Computed values

With HSE06 hybrid DFT, we obtain for missing O atom near the interface of amorphous HfO<sub>2</sub> with amorphous InGaZn<sub>4</sub>O<sub>7</sub> (z = 2.7 Å into a-InGaZn<sub>4</sub>O<sub>7</sub> (z = 0 at interface 1), bonding neighbors: 1 Ga, 3 Zn) (remark: one site in one model; shallow levels aren't counted; includes a wider rearrangement of the stack; a lower structure may be missing) a stable charge state across the a-InGaZn<sub>4</sub>O<sub>7</sub> band gap of 2 e.
With r2SCAN meta-GGA, we obtain for Ti_Zn + H near the interface of amorphous Al<sub>2</sub>O<sub>3</sub> on amorphous InGaZn<sub>4</sub>O<sub>7</sub> (2.3 Å deep in a-InGaZn<sub>4</sub>O<sub>7</sub>, measured from interface 1) (remark: one site in one model; shallow levels aren't counted; includes a wider rearrangement of the stack) a stable charge state across the a-InGaZn<sub>4</sub>O<sub>7</sub> band gap of 3 e.